Calculated properties

SevenNet-l3i5 (machine-learned potential) run on Co2Ge3Nb3W in No. 38 finished: volume per atom = 15 A^3/atom
r²SCAN run on O3Pt5S5 in No. 8 finished: volume per atom = 18 A^3/atom
r²SCAN run on CGe6Si6Ta in No. 160 finished: volume per atom = 20 A^3/atom
GGA-PBEsol run on Al3AsGa2Sb4 in No. 8, -2% [010] uniaxial strain finished: volume per atom = 27 A^3/atom
HSE06 run on Hf2RhV3 in No. 166, -1% (0001) biaxial strain finished: volume per atom = 16 A^3/atom
r²SCAN run on Cd5S3Te2 in No. 44, -0.75% (010) biaxial strain finished: volume per atom = 29 A^3/atom
PBEsol+U+D3 run on CuLuO2 in No. 194 finished: volume per atom = 14 A^3/atom
r²SCAN run on BBe2Cl2KO3 in No. 155 finished: volume per atom = 16 A^3/atom